formula; symmetry; system; theory; remark; result
amorphous phase of InGaZnO₄ (270 K/ps quench); -; "O atom (bonded to 3 In and 1 Zn; 3.85 Å from the defect) at an O vacancy holding one H (charge +1; as H on metal; the missing O was bonded to 1 In and 3 Zn; nearest metals Zn at 1.9 Å, Zn at 2.3 Å, In at 2.6 Å, Zn at 2.9 Å and Ga at 3.2 Å)"; r2SCAN; "not checked against measurements; a learned potential made the glass; includes a lasting rearrangement of the glass; without the cell's charged background, about 0.2 eV higher per unit of positive charge; with the core hole its sign may differ"; "O 1s binding energy shift without final-state effects, relative to the O average in the defect-free film -0.21 eV; defect-induced initial-state shift in the O 1s binding energy of the same atom -0.64 eV"
wurtzite-type GaN with indium substituted on 41.7% of the cation sites; -; fully relaxed, single Ga₂₈In₂₀N₄₈ SQS; HSE06; not checked against measurements; stiffened longitudinal acoustic velocity along c 7.04 km s⁻¹
SiBr₂N(CH₃)₂ on the Si-terminated (10-12) surface of NbSi₂; -; -; rev-vdW-DF2; "this method missed its lab check; some starts fell apart, so it may be short-lived"; formation energy referenced to gas-phase CH₄, NH₃, SiH₄, HBr and H₂ -1.87 eV
amorphous In-Ga-Zn oxide (In:Ga:Zn = 5:1:3); -; "In atom (bonded to 5 O; 3.59 Å from the defect) at an O vacancy holding one H (charge -1; as H on metal; the missing O was bonded to 3 In and 1 Zn; nearest metals In at 1.9 Å, Zn at 2.3 Å, In at 2.3 Å, In at 2.5 Å and In at 3.7 Å)"; r2SCAN; "such values missed their lab check, which had only other elements; a learned potential made the glass; it may ionize in a larger cell; metals trap two of the electrons, and in HSE06 such forms are almost never as stable as charge +1"; "C_Q(¹¹⁵In) -254 MHz; EFG tensor asymmetry 0.69"
clean Si(001)-2×1; -; band of the rock of NH2 bonded to Si (one mode per cell) at the reacting site after the step NH3(g) → NH2* + H* (at the two atoms of one dimer (bare Si and bare Si)), 2.4 nm² cell; rev-vdW-DF2; "not checked against measurements; the product may have lower forms"; infrared intensity per cell for polarization perpendicular to the surface 0.0 km/mol
moly disilicide; #139; suspended (101)-oriented film, 0.59 nm in thickness,, 6 atomic planes, both surfaces ending in Si 0.99 Å above the adjacent Mo plane as cut, ordered Cl overlayer adsorbed on the upper surface at a coverage of 7.4 atoms nm⁻²; RPBE on rescaled r2SCAN geometries; this method missed its lab check on elements' work functions; average work function of the top and bottom surfaces 4.62 eV
monoclinic HfO2; P21/c; La on Hf's site next to interstitial H, charge -1, spin 1/2, about C1 symmetry, nucleus: Hf with 7 O at 2.05 to 2.26 Å, 3.46 Å from the atom with the most spin; r2SCAN on HSE06 geometries; this charge is never the stable one; local spin population from Voronoi analysis 0.019 electrons
amorphous In-Ga-Zn oxide (In:Ga:Zn = 2:1:1); -; "O atom (neighbours Zn at 1.99 Å (which has 4 O), In at 2.08 Å (5 O), In at 2.08 Å (5 O); 2.75 Å from the defect) at an O vacancy (charge 0; the missing O was bonded to 1 In and 2 Ga; nearest metals Ga at 1.6 Å, Ga at 1.6 Å, In at 2.1 Å, Zn at 3.2 Å and In at 3.2 Å)"; LAK on r2SCAN geometries; "such values missed their lab check; a learned potential made the glass; the sign means little, as η is near 1"; "NQCC C_Q for ¹⁷O 3.37 MHz; EFG tensor asymmetry 0.99"
gas-phase conversion of AlH(CH₃)₂ to AlH(CH₃O)(CH₃) via protonolysis by CH₃OH with release of CH₄; -; -; r2SCAN-D4//ωB97X-D3(BJ); -; enthalpy of reaction at 298 K -149.3 kJ/mol
amorphous In-Zn oxide (In:Zn = 5:1); -; "In atom (with a share of the trapped electrons; neighbours O at 2.11, 2.16, 2.25, 2.34 and 2.62 Å; nearest metal In at 2.98 Å; 2.4 Å from the defect) at an O vacancy (charge 0; the missing O was bonded to 4 In; nearest metals In at 2.0 Å, In at 2.1 Å, In at 2.3 Å, In at 2.4 Å and In at 3.5 Å)"; r2SCAN; "a learned potential made the glass; it may ionize in a larger cell"; change in atomic-sphere s occupancy Δn_s (same atom, with the defect minus without) 0.06
gas-phase dissociative electron attachment e⁻ + AlPhCl2 → AlCl2⁻ + Ph; -; -; PBE0-D3(BJ)//ωB97X-D3(BJ); not checked against measurements; thermochemical onset at 0 K 1.64 eV
Al(111) with a terrace H coverage of 8.2 nm⁻²; -; etch step *AlH2 + *H → AlH3(g) (the Al is an adatom, and takes H from the terrace), surface area of 1.10 nm² per cell; RPBE//r2SCAN+rVV10; not checked against measurements; "reaction energy to the separated products 0.05 eV; ΔE_r for forming the adsorbed products, before they desorb -0.29 eV; product desorption energy 0.34 eV; ΔE_r to the lowest-energy adsorbed product found -0.55 eV; desorption energy of the gas-phase product from its most stable adsorbed configuration found 0.60 eV"
gaseous SbFBr; -; name: bromofluoroantimony; B2GP-PLYP-D3(BJ)//ωB97X-D3(BJ); "not checked against measurements; a ground state's spin is unsure"; "adiabatic electron affinity EA_ad 1.65 eV; vertical detachment energy (VDE) of the anion 1.73 eV"
dissociation of adsorbed HCOOH into adsorbed CHOH and O on Cl-precovered Mo(110) (8.9 Cl atoms per nm²); -; in-plane cell area 1.12 nm²; r2SCAN+rVV10//rev-vdW-DF2; "the same calculation in rev-vdW-DF2 missed its lab check on clean surfaces' barriers; the layer rearranges into a higher form than its reference, and a lower one may exist"; "reaction barrier measured from the adsorbed reactant 0.28 eV; reverse reaction barrier with respect to separately adsorbed products 1.16 eV"
a free-standing (100) film of 4 cation layers cut from rock salt (Fm-3m) MgO; -; bare; HSE06 on r2SCAN+rVV10 geometries; not checked against measurements; "specific surface energy (mean of both faces) 0.98 J/m²; energy relative to the bulk rock salt (Fm-3m) phase 267.1 meV per cation; vacuum-level difference ΔE_vac between the two sides (absolute value) 0.00 eV"
hawleyite (cadmium(II) sulfide); -; Na substitutional on Cd, best-case growth conditions for incorporation, μ_Na = -1.98 eV and μ_Cd = -1.54 eV with the elemental standard states as zero; r2SCAN with HSE06 band edges; not checked against measurements; "energy of formation for net charge +1 with the electron chemical potential at the VBM 1.28 eV; energy of formation for net charge 0 with the electron chemical potential at the VBM 1.41 eV; energy of formation for net charge -1 with the electron chemical potential at the VBM 1.82 eV; ΔH_f (E_F = E_VBM + E_g/2) 0.77 eV"
hydroxylated α-Al₂O₃(0001) surface with 15.3 bridging OH groups per nm²; -; Al atom (bonded to O and 2 C, and to O of the surface) of intact adsorbed AlMe2(OiPr), at a coverage of 0.73/nm²; HSE06 ΔSCF on r2SCAN+rVV10 geometries; not checked against measurements; Al 2p3/2 core-level shift relative to Al bonded to O and 2 C in gas-phase AlMe2(OiPr) -2.29 eV
germanium; #227; substitutional Hf on the Ge site at the (111) extrinsic stacking fault, q = 0; r2SCAN (VASP); not checked against measurements; "segregation energy at the site closest to the fault plane (negative = bound) -0.097 eV; E_seg at the most stable site near the fault, negative for binding -0.142 eV; Δγ per 1% of sites (dilute random solution estimate) -9.0 mJ/m²"
reaction intermediate of ScCl₃ + AlH₃ → ScHCl₂ + AlH₂Cl (ligand exchange, gas phase); -; on the singlet surface, new bonds made with the old ones still present; r2SCAN-D4//ωB97X-D3(BJ); not checked against measurements; relative enthalpy ΔH at 298 K (isolated reactants taken as zero) -151.5 kJ/mol
gaseous Ru(tBu-dad); -; name: (1,4-di-tert-butyl-1,4-diazabutadiene)ruthenium; r2SCAN-D4//ωB97X-D3(BJ); "the singlet is spin-contaminated, so the true gap may differ much; a ground state's spin is unsure"; electronic energy of the singlet state with respect to the triplet state -0.09 eV
amorphous SiO₂ with a surface Si-CH₃ density of 4.1 nm⁻²; -; "surface O atom (bonded to 2 Si; 2.8 Å below the adsorbate-free surface's top heavy atom) beside reacted Cl2 (split into CH3Cl (with CH3 from the slab, with no bond to the surface) and Cl (on Si)), at a coverage of 0.69/nm²"; r2SCAN+rVV10; "one small patch, and a learned potential made the glass; other products may be lower"; O–Si bond length 1.61 angstrom
CuAu-ordered GaAlAs2; P-4m2; Sb on Ga's site, an ordered alloy; G₀W₀@r2SCAN + r2SCAN relaxation energies; "not converged with the cell's size; not checked against measurements"; "charge-state transition level (+/2+) referenced to the VBM 0.84 eV; charge-state transition level (0/+) referenced to the VBM 1.28 eV"
gas-phase conversion of MoO₂Cl₂ to MoO₂(OOH)Cl via protonolysis by H₂O₂ with release of HCl; -; -; ωB97X-D3(BJ); -; "Mo–O internuclear separation for the new bond in the first-listed product 1.92 angstrom; Mo–O Mayer bond order in the first product (new bond) 1.05; Hirshfeld partial charge on the Mo atom of the first product 0.92 e; H–Cl internuclear separation for the new bond in the second-listed product 1.28 angstrom; Mayer bond order between the newly bonded H and Cl atoms in the second product 0.99"
amorphous In-Ga-Zn oxide (In:Ga:Zn = 2:1:2); -; "O atom (neighbours Zn at 1.93 Å (which has 4 O), In at 2.09 Å (5 O), In at 2.14 Å (6 O); 2.01 Å from the defect) at an O vacancy (charge +2; the missing O was bonded to 2 In and 2 Zn; nearest metals Zn at 1.8 Å, In at 2.3 Å, Zn at 2.9 Å, In at 2.9 Å and Zn at 3.2 Å)"; r2SCAN; "not checked against measurements; a learned potential made the glass; without the cell's charged background, about 0.2 eV higher per unit of positive charge; with the core hole its sign may differ"; "O 1s binding energy shift without final-state effects, relative to the O average in the defect-free film -0.09 eV; defect-induced initial-state shift in the O 1s binding energy of the same atom 0.46 eV"